Simulation summary

## Si (Fd3̄m, cubic), (111) cleavage through a layer of interstitial N, 1.95 N per nm² or 1 per 4 primitive cells of the plane, neutral cell, cut between atomic planes 2.36 Å apart
HSE06 on r²SCAN geometries results
remark: not checked against measurements; may depend on the slab's thickness; less certain, as the guest may lift the face's reconstruction
change in relaxed work of separation per N atom (bulk-to-surface segregation energy, negative if embrittling): -2.26 eV
relative shift of the relaxed separation work from the pure-crystal value: -23.1 %

## one Nb atom on free-standing monolayer 1T-PtS2 with two S vacancies, one in each face and as close as they can be
RPBE on r²SCAN+rVV10 geometries results
remark: not checked against measurements; may not be converged; the empty opening is metastable; at its deepest site the atom has taken the place of one Pt, which it pushed off; a lower state that displaces an atom of the sheet isn't counted
permeation barrier across the sheet, referenced to the lowest-energy site: 1.89 eV

## Si-N scission by HF with H₃PO₄ (aqueous, SiCN modeled as the cluster Si(CH₃)(NH₂)₂-NHSiH₃), 3 further explicit waters, etchant at 1 mol/L, its parts already together, associative path
ωB97M-V/C-PCM//B3LYP-D4 results
remark: this method missed its lab check
ΔG of the reactant complex vs. separated reactants (25 °C): 3.0 kJ mol⁻¹
free energy of the Si–F bond-forming transition state TS1 relative to the isolated reactants at 25 °C: 18.5 kJ mol⁻¹
relative Gibbs energy of intermediate 1 (adduct, 25 °C, separated reactants = 0): -48.5 kJ mol⁻¹
G_rel of intermediate 2 (adduct, 25 °C, reference: reactants at infinite separation): -10.9 kJ mol⁻¹
Gibbs energy at 25 °C of the third activated complex (formation of the Si–O bond and transfer of hydrogen) taking the separated reactants as zero: 2.5 kJ mol⁻¹
G_rel of the 3rd intermediate (adduct, T = 25 °C, zero at isolated reactants): -72.8 kJ mol⁻¹

## Cu(111) surface, no adsorbates or surface termination groups, reaction Me* → CH2* + H* (ligand's decomposition on a metal; following CH4 → Me* + H), 0.88 nm² cell
RPBE//r²SCAN+rVV10 results
barrier height: 1.46 eV
activation energy of the reverse reaction: 0.50 eV

## adsorbate-free Mo (110) facet, C atom (bonded to 3 H and C; one of 8 alike) of intact adsorbed Ta(NtBu)(NEt2)3, coverage 0.65 per nm²
r²SCAN ΔSCF on r²SCAN+rVV10 geometries results
remark: its lab check passed, but had no case like this; the hole is probably overscreened in this small cell; a charge-transfer final state, so the main line may lie higher
C 1s BE (vs. E_F, one-point calibration to experiment): 285.37 eV

## beta-Si₃N₄, C_{Si}–C_{Si} center, net spin 0 μB at charge 0 and 1 μB at charge -1, in a metastable form at charge -1
DD-r²SCAN results
remark: one charge is never the lowest (negative U); the pair isn't bound at some charges; other motions may carry the capture; such barriers missed their lab check, and real ones can be far lower
Marcus-theory energy barrier to electron capture, initial charge 0: 0.68 eV

## amorphous ternary oxide containing gallium and zinc in a mole ratio of 2 to 1, Zn atom (neighbours O at 1.97, 2.00 and 2.02 Å; H at 1.69 Å; nearest metal Zn at 2.91 Å; 1.69 Å from the defect) at an O vacancy holding one H (charge -1; as H on metal; the missing O was bonded to 2 Ga and 2 Zn; nearest metals Ga at 1.8 Å, Zn at 2.1 Å, Zn at 2.1 Å, Ga at 2.4 Å and Ga at 3.3 Å)
r²SCAN ΔSCF results
remark: not checked against measurements; a learned potential made the glass; metals trap two of the electrons; includes a lasting rearrangement of the glass; without the cell's charged background, about 0.2 eV higher per unit of positive charge
Zn 2p binding energy relative to the average for zinc in the defect-free film: 0.46 eV

## zinc-blende GaAs, Sn_{Ga}–Cu_{Ga} center, charge -1
DFT (r2SCAN) results
remark: such values missed their lab check; one k-point can split like atoms by about 0.3 eV
As 3d binding energy shift relative to defect-free bulk in the initial-state approximation (single atom 1.4 Å from the defect centre): -0.34 eV
As 3d ΔBE (initial state, defective minus perfect crystal, 2-atom average at 3.1 Å from the defect center): -0.69 eV
As 3d ΔBE (initial state, defective minus perfect crystal, 2-atom average at 3.3 Å from the defect center): 0.05 eV
As 3d binding energy shift relative to defect-free bulk in the initial-state approximation (single atom 4.1 Å from the defect centre): -0.70 eV
As 3d binding energy shift relative to defect-free bulk in the initial-state approximation (single atom 4.4 Å from the defect centre): 0.09 eV

## non-crystalline In–Ga–Zn oxide with [In]:[Ga]:[Zn] = 1:4:1, Ga atom (bonded to 5 O; 3.82 Å from the defect) at an O vacancy holding one H (charge +1; as H on metal; the missing O was bonded to 1 In and 3 Ga; nearest metals Ga at 1.9 Å, Ga at 2.1 Å, Ga at 2.5 Å, In at 2.5 Å and Ga at 3.2 Å)
HSE06 on r²SCAN geometries results
remark: such values missed their lab check; a learned potential made the glass
C_Q(⁷¹Ga): 28.9 MHz

## bare (11̄02)-oriented α-Al₂O₃ substrate, ordered monolayer of the sulfonic acid C18H38O3S (R-SO3H → RSO3* + H*, R = octadecyl, H* on a surface anion), 4.11 molecules per nm², 1 per cell
rev-vdW-DF2 results
remark: this kind of calculation missed its lab check; such tilts were far too large
chain tilt with respect to the substrate normal: 46 °

## interstitial H near the Al₂O₃/As-terminated GaAs(001) interface, 2.4 Å into the GaAs from interface 2, the lower As-terminated (001) face of GaAs against Al2O3, bonded to 1 As at charge +1, bonded to 1 Ga at charge -1
HISS results
remark: one site in one model; its depth differs with its charge; the same calculation in HSE06 missed its lab check
U_eff (q = 0): -2.37 eV

## clean wurtzite ZnO(101̄0), ordered monolayer of the phosphonic acid C11H25O3P (R-PO(OH)2 → RPO3H* + H*, R = undecyl, H* on a surface anion)
rev-vdW-DF2 results
remark: this kind of calculation missed its lab check; at one density or more, a proton has passed between the heads, so the equation gives their average form; at one density or more, protons moved, so the layer isn't quite the equation's product
most favourable monolayer density in terms of energy per molecule (of 2.39, 2.98 and 3.98): 2.39 molecules/nm²

## amorphous Ga-Zn oxide (Ga:Zn = 1:2), Ga atom (bonded to 4 O; to 5 O without the defect; 3.43 Å from the defect) at an O vacancy holding one H (charge -1; as H on metal; the missing O was bonded to 1 Ga and 2 Zn; nearest metals Zn at 1.3 Å, Zn at 2.0 Å, Ga at 2.7 Å, Ga at 3.2 Å and Ga at 3.4 Å)
LAK on r²SCAN geometries results
remark: such values missed their lab check; a learned potential made the glass; metals trap two of the electrons, and in HSE06 such forms are almost never as stable as charge +1; the sign means little, as η is near 1
C_Q(⁷¹Ga): 29.2 MHz

## Pd₂Si (P6̄2m, hexagonal), Fe2P-type structure, in tension along [2-1-10], other stresses relaxed
DFT (r2SCAN) results
small-strain Young's modulus: 101 GPa

## non-crystalline In–Ga–Zn oxide with [In]:[Ga]:[Zn] = 2:1:2, Zn atom (bonded to 4 O; 3.02 Å from the defect) at interstitial H (charge -1; as H on metal; nearest metals Ga at 1.7 Å, In at 1.8 Å, Zn at 3.0 Å, In at 3.0 Å and Zn at 3.1 Å)
DFT (r2SCAN) results
remark: such values missed their lab check; a learned potential made the glass; usually not the lowest form at this charge; includes a lasting rearrangement of the glass
zinc-67 quadrupolar coupling C_Q: 15.2 MHz
EFG tensor asymmetry: 0.71

## Ta(NMe2)5 adsorbed on hydroxylated monoclinic HfO2(001), with 7.6 bridging OH per nm², coverage 0.95 per nm², intact
RPBE-D3//r²SCAN+rVV10 results
remark: not checked against measurements
adsorption energy, negative when adsorption is favourable: -1.17 eV